Computed values

Crystal  System  Theory  Remark  Electric quadrupole coupling constant C_Q of the O-17 nucleus [MHz]
InGaZnO<sub>4</sub> (amorphous, low density, 5.53 g/cm³)  O atom (bonded to 1 In and 3 Zn; 3.90 Å from the defect) at an O vacancy (charge +2; the missing O was bonded to 1 Ga and 3 Zn; nearest metals Ga at 2.3 Å, Zn at 2.6 Å, Zn at 3.1 Å, Zn at 3.5 Å and Ga at 3.6 Å)  LAK on r²SCAN geometries  such values missed their lab check; a learned potential made the glass; the sign means little, as η is near 1  3.00
amorphous In-Ga-Zn-O (In:Ga:Zn = 2:1:1)  O atom (bonded to 2 In and 1 Ga; 1.67 Å from the defect) at interstitial H (charge -1; as a hydroxyl; nearest metals Ga at 2.5 Å, Ga at 2.6 Å, In at 2.7 Å, In at 2.7 Å and In at 2.8 Å)  LAK on r²SCAN geometries  such values missed their lab check; a learned potential made the glass; metals trap two of the electrons, and in HSE06 such forms are almost never as stable as charge +1; includes a lasting rearrangement of the glass  4.08